Computed values

When an O atom (bonded to 3 Ga; 3.51 Å from the defect) at interstitial H (charge +1; as a hydroxyl; nearest metals Ga at 2.4 Å, Ga at 2.5 Å, Ga at 2.7 Å, Ga at 2.7 Å and In at 3.5 Å) in amorphous In-Ga oxide (In:Ga = 1:5) is calculated with HSE06 on r2SCAN geometries (remark: such values missed their lab check; a learned potential made the glass; includes a lasting rearrangement of the glass), the quadrupole coupling C_Q of ¹⁷O is 5.25 MHz. We ran r2SCAN+rVV10//rev-vdW-DF2 on the reaction Rh(acac)(cod)* + O* → Rh(cyclo[CH2CH2CHCHCH2CHCHCH])(acac)* + OH* on Rh(211) precovered with 7.9 O per nm² (1.78 nm² cell, acac: acetylacetonate, cod: 1,5-cyclooctadiene) (remark: the same calculation in rev-vdW-DF2 missed its lab check on clean surfaces' barriers; the surface itself rearranges; the layer rearranges into a higher form than its reference, and a lower one may exist; the slab's lower magnetic state isn't used) and found that its activation barrier from the separately adsorbed reactants is 1.97 eV. We ran r2SCAN on selenium at the coincidence interface joining Cu(111) to bcc Ta(110) (one solute atom per 0.78 nm², with Ta strained 3.1% and -2.7% to fit a 14:10 surface-cell match at 10.2° rotation) (remark: not checked against measurements; an idealized interface, with no sites tried inside the Ta; the conductor would break within itself first) and found that its free-surface segregation energy from a substitutional site in bulk Cu (negative if bound) (solute on the Ta fracture surface) is -4.33 eV. We ran DD-r2SCAN on a Sb-on-Ga antisite in zinc blende GaSb in F-43m (ground-state configuration in each charge state) (remark: not checked against measurements) and found that its relaxation volume (charge +2, Fermi level at the valence band top) is 21.1 Å³, its relaxation volume (charge +2, Fermi level at the conduction band bottom) is 67.6 Å³, its slope of the formation energy with tensile biaxial strain in the (001) plane (charge +2, Fermi level at the valence band top) is -83 meV/% and its slope of the formation energy with tensile strain under uniaxial stress along [110] (charge +2, Fermi level at the valence band top) is -41 meV/%. We ran r2SCAN + one-dimensional multiphonon theory with HSE06 coupling on a C-on-O substitution in bixbyite In2O3 in Ia-3 (spin-polarized, total moment 1 μB at charge state +3 and 0 μB at charge state +2) (remark: it has rearranged away from the named sites; a lower state was found; one charge is never the lowest (negative U); from an extrapolated curve; near or past the s-wave limit, so it only shows fast capture; such values missed their lab check badly, and real capture can be far faster) and found that its direct multiphonon capture cross-section at 300 K (electron capture at charge +3) is 1.1e-11 cm². When the aqueous equilibrium [Ir(H2O)6]³⁺ + C2H7NO ⇌ [Ir(C2H7NO)(H2O)4]³⁺ + 2 H2O (ligand, in any protonation state: ethanolamine) is calculated with ωB97M-V/C-PCM//B3LYP-D4 with no outer waters (remark: the same calculation in ωB97M-V/SMD missed its lab check), the log10 of the binding constant at 25 °C is 22.2. When the reaction N2O* → N2* + O* on Ru(0001) precovered with 1.3 COD per nm² (1.59 nm² cell, cod: 1,5-cyclooctadiene) is calculated with harmonic transition-state theory on rev-vdW-DF2 (remark: this method missed its lab check on clean surfaces' barriers), the log10 of the forward rate constant in s⁻¹ (200 °C) is 12.1, the log10 of the forward rate constant in s⁻¹ (300 °C) is 12.4, the log10 of the forward rate constant in s⁻¹ (400 °C) is 12.5, the log10 of the backward rate constant in s⁻¹ (300 °C, per site at unit coverages) is -11.5 and the log10 of the reaction probability per collision from the gas (300 °C, if the layer doesn't block it) is 0.0. We ran ωB97X-D3(BJ) on the gas-phase protolysis Cu(acac)2 + H2O2 → Cu(acac)(OOH) + Hacac (Hacac: acetylacetone (enol), acac: acetylacetonate) and found that its Cu-O distance (new bond in the first product) is 1.85 Å, its Cu-O Mayer bond order (new bond in the first product) is 1.06, its Hirshfeld charge on the Cu in the first product is 0.61 e, its H-O distance (new bond in the second product) is 1.01 Å and its H-O Mayer bond order (new bond in the second product) is 0.86. When dissolved Rh in MoC in P-6m2 (rich limits set by the pure elements or spontaneous vacancies, ignoring other compounds) is calculated with PBEsol on r2SCAN geometries (remark: not checked against measurements), the equilibrium activation energy of diffusion as an interstitial, from its most stable site (Mo-rich) is 8.20 eV and the equilibrium activation energy of diffusion as an interstitial, from its most stable site (C-rich) is 8.65 eV. We ran LAK on r2SCAN geometries on an H on metal at an O vacancy holding one H (charge -1; with two electrons trapped on metals) in a-InGaZnO4 cooled at a rate of 3 × 10¹² K/s (remark: such values missed their lab check, which had only other elements; a learned potential made the glass; some sites may ionize in a larger cell; some sites include a lasting rearrangement of the glass; most sites are probably less stable than at charge +1) and found that its size of the quadrupole coupling C_Q of ²H (mean over the 7 sites where it's bonded to 1 In and 1 Zn) is 0.053 MHz, its size of the quadrupole coupling C_Q of ²H (mean over the 3 sites where it's bonded to 1 In and 2 Zn) is 0.050 MHz and its size of the quadrupole coupling C_Q of ²H (mean over the 3 sites where it's bonded to 2 Zn) is 0.060 MHz. When the reaction Mg* + 2 F* + NMe3(g) → Mg vacancy + MgF2(NMe3)(g) at a top Mg atom (originally bonded to 5 F) on (110) MgF2 (1.58 nm² surface cell) is calculated with HSE06-D3(BJ)//r2SCAN+rVV10 (remark: not checked against measurements), the overall reaction energy per atom removed is 4.62 eV. When an ordered monolayer of the phosphonic acid C12H27O3P (R-PO(OH)2 → RPO3H* + ½ H2, R = dodecyl) on unmodified ZrN (100) surface (3.82 molecules/nm², 2 per cell) is calculated with BEEF-vdW on rev-vdW-DF2 geometries (remark: not checked against measurements), the reaction energy per molecule (from the uncoated surface and the gas, negative if favourable) is -4.30 eV and the work function of the uncoated surface is 2.71 eV.